Calculated properties

## cubic Al [Fm-3m], solute Si on the (111) surface, unreconstructed stepped (332) slab, type-B close-packed step edge with a triangular microfacet, terraces 13.1 Å across, terrace-adsorbed Si in the fcc hollow position, 8.5 Å of step per adatom
GGA-PBEsol results
remark: not checked against measurements; on a coarse k-mesh
relative energy ΔE with respect to the preferred terrace adatom site: 0.03 eV

## cubic Ir [Fm-3m], solute Ag on the (111) surface, Ag adsorbed at a threefold hcp site on the terrace, one every 8.1 Å along the step direction, unreconstructed (332) vicinal with 12.5 Å wide terraces and close-packed type-B steps (triangular microfacets)
GGA-PBEsol results
remark: not checked against measurements; on a coarse k-mesh
relative energy ΔE with respect to the preferred terrace adatom site: 0.05 eV